When Ti8Re (space group I4/mmm) is calculated with HSE12s, the D(E) averaged from about 0.2 eV below to about 0.2 eV above EF is 1.387 states/eV per atom.
We ran SCAN on beta-ZrSi (space group Cmcm) (+0.75% uniaxial strain along [100]) and found that its D(E) averaged from about 0.2 eV below to about 0.2 eV above EF is 0.254 states/eV per atom and its ⟨vF⟩ is 4.996 10⁵ m/s.
When ordered Mg0.25Hg0.5Zn0.25O (space group Pmm2) is calculated with PBEsol+D3, the D(E) averaged from about 0.2 eV below to about 0.2 eV above EF is 0.127 states/eV per atom.
When Zr2V2B3 (space group C2/m) is calculated with GGA-PBEsol, the D(E) averaged from about 0.2 eV below to about 0.2 eV above EF is 0.661 states/eV per atom.
When AgCu (space group P4/mmm) (+2% uniaxial strain along [100]) is calculated with GGA-PBEsol, the D(E) averaged from about 0.2 eV below to about 0.2 eV above EF is 0.285 states/eV per atom, the ⟨vF⟩ is 11.77 10⁵ m/s and the elastic strain energy is 1.312 meV atom⁻¹.
We ran TM on MnFeSe2 (space group P-4m2) (+3% uniaxial deformation along [001], cell otherwise fixed) and found that its D(E) averaged from about 0.2 eV below to about 0.2 eV above EF is 0.495 states/eV per atom, its ⟨vF⟩ is 3.417 10⁵ m/s, its degree of spin polarisation around EF is 37.55 % and its largest on-site spin moment is 2.178 μ_B.
We ran LDA on Cu5Al4 (space group I4/mmm) (-1% uniaxial deformation along [100]) and found that its D(E) averaged from about 0.2 eV below to about 0.2 eV above EF is 0.334 states/eV per atom.
We ran v2-sregTM on Ca2Co2CuO5 (space group Amm2) (remark: doubtful) and found that its D(E) averaged from about 0.2 eV below to about 0.2 eV above EF is 0.435 states/eV per atom and its degree of spin polarisation around EF is -47.50 %.
We ran r²SCAN+rVV10 on Pb2CGe (space group R3m) (+1.5% uniaxial deformation along [0001], cell otherwise fixed) and found that its D(E) averaged from about 0.2 eV below to about 0.2 eV above EF is 0.241 states/eV per atom and its ⟨vF⟩ is 5.791 10⁵ m/s.
We ran PBEsol+SOC on YPd5Al2 (space group I4/mmm) and found that its D(E) averaged from about 0.2 eV below to about 0.2 eV above EF is 0.258 states/eV per atom.
When YZnGa (space group Imm2) is calculated with LDA, the D(E) averaged from about 0.2 eV below to about 0.2 eV above EF is 0.601 states/eV per atom.
We ran PBEsol+SOC on WSi4C5 (space group P3m1) and found that its D(E) averaged from about 0.2 eV below to about 0.2 eV above EF is 0.160 states/eV per atom.
We ran HSE06 on Sn2Si4GeC (space group Pm) and found that its D(E) averaged from about 0.2 eV below to about 0.2 eV above EF is 0.035 states/eV per atom.
We ran HSE06 on Re5In (space group Cmmm) and found that its D(E) averaged from about 0.2 eV below to about 0.2 eV above EF is 0.663 states/eV per atom.
When VRh (space group Cmmm) ((001)-plane biaxial strain: -2%) is calculated with MGGAC, the D(E) averaged from about 0.2 eV below to about 0.2 eV above EF is 0.506 states/eV per atom and the ⟨vF⟩ is 3.355 10⁵ m/s.
When Pb2In2S3Po2 (space group P-3m1) is calculated with BEEF-vdW, the D(E) averaged from about 0.2 eV below to about 0.2 eV above EF is 0.104 states/eV per atom.
When TiIrCu4 (space group F-43m) (+2.4% biaxial strain in the (001) plane, other dimensions held) is calculated with LDA, the D(E) averaged from about 0.2 eV below to about 0.2 eV above EF is 0.785 states/eV per atom, the elastic strain energy is 20.66 meV atom⁻¹ and the mean biaxial stress (tension positive) is 10.88 GPa.
When CoSnH6 (space group R-3) is calculated with r²SCAN, the D(E) averaged from about 0.2 eV below to about 0.2 eV above EF is 0.144 states/eV per atom, the G_VRH is 33.90 GPa, the Young's modulus (Voigt–Reuss–Hill average) is 79.89 GPa, the elastic modulus C11 is 82.65 GPa, the elastic modulus C12 is 5.09 GPa and the elastic modulus C13 is 20.47 GPa.
When NiPt3Te4 (space group Fmmm) ((001)-plane biaxial strain: +1%) is calculated with r²SCAN, the D(E) averaged from about 0.2 eV below to about 0.2 eV above EF is 0.127 states/eV per atom, the elastic strain energy is 1.542 meV atom⁻¹ and the mean biaxial stress (tension positive) is 0.991 GPa.
When LaCuO3 (space group R-3c) ((0001)-plane biaxial strain: +1%) is calculated with r²SCAN, the D(E) averaged from about 0.2 eV below to about 0.2 eV above EF is 0.259 states/eV per atom, the elastic strain energy is 1.848 meV atom⁻¹ and the mean biaxial stress (tension positive) is 2.774 GPa.
When MgPd3Cu2 (space group P-3m1) (+4.5% (10-10) biaxial strain, out-of-plane dimension fixed) is calculated with AM05, the D(E) averaged from about 0.2 eV below to about 0.2 eV above EF is 0.232 states/eV per atom.
We ran GGA-PBEsol on VGaGe (space group P3112) (lattice parameters set to VSiGe values) and found that its D(E) averaged from about 0.2 eV below to about 0.2 eV above EF is 0.552 states/eV per atom.
We ran LDA on FeNi5 (space group Pmmm) and found that its D(E) averaged from about 0.2 eV below to about 0.2 eV above EF is 1.179 states/eV per atom, its degree of spin polarisation around EF is -69.13 % and its largest on-site spin moment is 2.631 μ_B.
When NbMoIr2Co4 (space group Amm2) is calculated with AM05, the D(E) averaged from about 0.2 eV below to about 0.2 eV above EF is 0.826 states/eV per atom, the degree of spin polarisation around EF is 6.45 % and the largest on-site spin moment is 0.411 μ_B.